Calculated properties

[ωB97M-V//r2SCAN+rVV10] α-cristobalite SiO2(101) with 4.9 Cl per nm², inhibitor layer of aniline (bound by aniline + Cl* → C6H6N* + HCl), 1.63 nm² cell (remark: r2SCAN+rVV10 missed its lab check on layers' densities and losses; this layer may not form): reaction energy per added molecule (from 3.7 to 4.3 per nm²) = -0.21 eV, reaction energy per added molecule (from 4.3 to 4.9 per nm²) = -0.31 eV
[PBE0-D3(BJ)] gaseous GeH3(SMe): Ge-H distance (centre to ligand) = 1.524 Å, Ge-S distance (centre to ligand) = 2.209 Å, intrinsic atomic orbital charge on the central Ge = 0.44 e, Bader charge on the central Ge = 1.41 e
[DFT-PBEsol] orthorhombic ZrO2 (Pca21, No. 29) with 6.25% of its cations replaced by Sr, one (001) cation plane being filled before the adjacent one is started, and 3.12% of its O sites left vacant to balance the charge, fully relaxed (zero stress), Zr30Sr2O62 supercell, single ferroelectric domain, Voigt axes 1 ∥ long lattice vector and 3 ∥ P counted from fluorite (remark: not checked against measurements; functionals disagree widely): piezoelectric constant d33 = -1.1 pm/V, piezoelectric constant d33,f of a clamped film (along c) = -3.05 pm/V
[ωB97M-V//ωB97X-D3(BJ)] gas-phase dissociative electron attachment e⁻ + GeMe3(OPh) → GeMe2(OPh)⁻ + CH3 (remark: not checked against measurements): thermochemical threshold energy at 0 K = 1.40 eV
[DFT (r2SCAN)] low-density amorphous InGaZnO4 (4.75 g/cm³), O atom (bonded to 3 In and 1 Zn at 1.97 to 2.37 Å), sample 6, generated by quenching, no defect introduced (remark: such values missed their lab check; a learned potential made the glass): quadrupole coupling C_Q of ¹⁷O = 2.88 MHz, field-gradient asymmetry η = 0.53
[r2SCAN+rVV10] Si(100)-(2×1), with one OH and one H on each dimer, and every OH on the same side of the row, etch step (*Si)2(*SiH)Si(OH) + HCl(g) → (*Si)2(*SiH)SiCl + H2O(g) (HCl replacing OH), 1.18 nm² cell (remark: not checked against measurements): adsorption energy before reaction (negative if bound) = -0.52 eV, reaction energy (from the separated reactants to the separated products) = -0.19 eV, reaction energy (from the separated reactants to the adsorbed products, before desorption) = -0.67 eV, desorption energy of the gaseous product = 0.48 eV
[LAK on r2SCAN geometries] amorphous In-Ga-Zn-O (In:Ga:Zn = 10:1:1), In atom (bonded to 5 O; to 4 O without the defect; 2.52 Å from the defect) at interstitial H (charge +1; as a hydroxyl; nearest metals In at 2.5 Å, In at 2.7 Å, Zn at 2.7 Å, In at 2.9 Å and In at 3.1 Å) (remark: such values missed their lab check, which had only other elements; a learned potential made the glass; the sign means little, as η is near 1): quadrupole coupling C_Q of ¹¹⁵In = 291 MHz
[harmonic transition-state theory on RPBE//rev-vdW-DF2] conversion of MoCl5* and H* into MoCl4* and HCl* over the silicon-terminated (10-11) facet of hexagonal MoSi2 (remark: the surface itself rearranges; the saddle is only one stage's, and another may be higher; DFT didn't follow the whole path): log10 of the forward rate constant in s⁻¹ (200 °C, per site at unit coverages) = 0.7, log10 of the forward rate constant in s⁻¹ (300 °C, per site at unit coverages) = 3.1, log10 of the forward rate constant in s⁻¹ (400 °C, per site at unit coverages) = 4.9, log10 of the backward rate constant in s⁻¹ (300 °C, per site at unit coverages) = 4.8